GGA-PBEsol run on YRh2Ge2 (space group I4/mmm), Si_Ge, 10% Si-doped finished: density of states within about 0.4 eV of the Fermi level = 0.470 states/eV per atom
r²SCAN run on Ta2Nb2CN3(010) slab (space group C2/m), 6.0 Å thick film finished: calculated band gap = 0.00 eV